Calculations on RbSSe2SiTl [#12] with r²SCAN+rVV10 yield an elastic stiffness constant C11 of 32.9 GPa, an elastic stiffness constant C12 of 4.4 GPa, an elastic stiffness constant C13 of 13.5 GPa, an elastic stiffness constant C22 of 45.7 GPa, an elastic stiffness constant C23 of 5.4 GPa and an elastic stiffness constant C33 of 45.6 GPa. With r²SCAN, we obtain for As4La2Pd3Rh [#115] a volume-normalized absorption cross section of a small nanosphere in water (400–700 nm) of 18 μm²/μm³ and a volume-normalized absorption cross section of a small nanosphere in water (700–1350 nm) of 7.6 μm²/μm³. Calculations on Sr2MnCmO6 [#14] with r²SCAN+U yield an intraband plasma frequency of 2.26 eV, a vF,rms of 2.90 ×10⁵ m/s, a ρλ of 29.5 ×10⁻¹⁶ Ω m², a lowest free-carrier plasma energy of 2.21 eV, a maximum Drude plasma frequency of 2.32 eV and an electrical resistivity times electron mean free path (ρ·λ) for transport along the best axis of 28.6 ×10⁻¹⁶ Ω m². Calculations on YRhAg2 [P4/mmm] with r²SCAN yield a ρλ product along the least favorable axis of 36.8 ×10⁻¹⁶ Ω m².